Calculated properties

formula, space group, functional, average distance from the Fe site to its 12 nearest neighbors [Å]
Mn2FeNi6, C2/m, DFT (r2SCAN), 2.557